First-principles data

Task: estimate the DFT-PBEsol result for the band of the symmetric C-H stretch of CH3 bonded to O (one mode per cell) at the reacting site after the step O-H* + Hf(MeCp)2Me(OMe) → O-Hf(MeCp)Me(OMe)* + MeCpH on α-cristobalite SiO2(101) with a single-silanol density of 4.9 nm⁻² (cell area 1.6 nm²) (remark: such values missed their lab check in r2SCAN+rVV10; the product may have lower forms).
Answer: harmonic frequency ω 2915 cm^-1